HSE06 gives Ti on the W site (site 4 of 4) in tetragonal intermetallic NbW₇ [P4/mmm, tetragonal] (1 in 28) an energy of substitution of -0.2 eV.

HSE06 predicts that In on the Ti site (site 3 of 3) in Na2Ti3O7-type lithium trititanate (1 in 12) (remark: doubtful: it includes the strain energy of another functional's geometry) has an energy of substitution of 7.6 eV.

r²SCAN+rVV10 predicts that Cd substituting for Al in Sr3Al2As4 [C2/c] (1 in 8) (remark: doubtful: it includes the strain energy of another functional's geometry) has an energy of substitution of 1.5 eV.

r²SCAN gives Hf on the Zr site in monoclinic intermetallic MgZr₂ [C2/m, monoclinic] (1 in 24) an energy of substitution of 0.0 eV.

r²SCAN+D3(BJ) gives Ge on the Ga site in trigonal AgGaP₂Se₆ [P-31c, trigonal] (1 in 4) an energy of substitution of 1.2 eV.

r²SCAN predicts that As substituting for N (site 2 of 4) in HfZr4CN4 [I4mm] (1 in 20) (remark: doubtful: two programs disagree under PBEsol) has an energy of substitution of 4.6 eV.

r²SCAN predicts that In substituting for Sn in Pd5SnP [P4/mmm] (1 in 4) has an energy of substitution of -0.4 eV.

mBEEF predicts that Sn substituting for Ni in InNiO3 [R3c] (1 in 8) (remark: doubtful: it includes the strain energy of another functional's geometry) has an energy of substitution of -2.6 eV.

SOGGA predicts that Ca substituting for Sr in Sr2Pt3AgAl4 [P-4m2] (1 in 8) has an energy of substitution of -0.1 eV.

PET-OMat-S (machine-learned potential) predicts that Li on the Au site (next to 12 Au) in tetragonal intermetallic NiAu₃ [P4/mmm, tetragonal] (1 in 24) has an energy of substitution of -1.4 eV.

HSE06 gives I substituting for Te (site 1 of 2) in Zn4S2SeTe [P3m1] (1 in 8) (remark: doubtful: it includes the strain energy of another functional's geometry) an energy of substitution of 1.4 eV.

r²SCAN+SOC gives Cl on the S site (next to 1 Ag, 1 Sc and 2 Sn) in orthorhombic ScAgSnS₄ (scandium silver tin sulfide) [Imma, orthorhombic] (1 in 16) (remark: doubtful: it includes the strain energy of another functional's geometry) an energy of substitution of -0.5 eV.

GGA-PBEsol gives Se on the As site (site 3 of 3) in monoclinic InGa₅PAs₅ [P2, monoclinic] (1 in 10) (remark: doubtful) an energy of substitution of 0.2 eV.

r²SCAN predicts that In on the Sr site (site 2 of 2) in alpha-strontium metasilicate [C2/c, monoclinic] (1 in 6) has an energy of substitution of 5.8 eV.

AM05 gives Li on the Cu site (site 1 of 2) in kesterite CZTSe [I-4, tetragonal] (1 in 8) (remark: doubtful: it includes the strain energy of another functional's geometry) an energy of substitution of -1.6 eV.

HSE06 predicts that Sb on the Te site (site 1 of 4) in monoclinic Ge₄STe₃ [Cm, monoclinic] (1 in 12) (remark: doubtful: it includes the strain energy of another functional's geometry) has an energy of substitution of 0.7 eV.

PET-OMat-S (machine-learned potential) predicts that Hf on the Ti site in tetragonal intermetallic TiTaSn₄ [I4/mcm, tetragonal] (1 in 4) has an energy of substitution of 0.0 eV.

LDA predicts that Sn on the Al site in tetragonal intermetallic YGaAl₂ [P4/mmm, tetragonal] (1 in 16) (remark: doubtful: it includes the strain energy of another functional's geometry) has an energy of substitution of 0.2 eV.

r²SCAN predicts that Ge substituting for Si (4-fold site) in La2Au4GaSi3 [P-4m2] (1 in 12) has an energy of substitution of 0.0 eV.

MACE-MPA-0 (machine-learned potential) predicts that Rh substituting for Ge (site 2 of 2) in Ge3N4 [P31c] (1 in 12) has an energy of substitution of 4.1 eV.

SCAN+rVV10 predicts that Sb substituting for Os in Cs2K2OsO4 [C2/m] (1 in 4) (remark: doubtful: it includes the strain energy of another functional's geometry) has an energy of substitution of 0.5 eV.

vdW-DF-C09 predicts that Ag substituting for Sc in wolframite-type ScTaO4 [P2/c] (1 in 4) (remark: doubtful: it includes the strain energy of another functional's geometry) has an energy of substitution of 10.8 eV.

MS1 predicts that Sn on the Bi site in monoclinic LaIn₂BiTe₄ (lanthanum indium bismuth telluride) [P2/m, monoclinic] (1 in 4) (remark: doubtful: it includes the strain energy of another functional's geometry) has an energy of substitution of -0.2 eV.

MACE-MPA-0 (machine-learned potential) predicts that Ge on the Al site in tetragonal intermetallic NbPd₂Al [P4/mmm, tetragonal] (1 in 8) has an energy of substitution of 1.3 eV.